| Formula | Space group | Method | Magnetic moment per atom [μB per atom] |
|---|---|---|---|
| Ta3Al3Bi4 | P21/c | r²SCAN+rVV10 | 0.0 |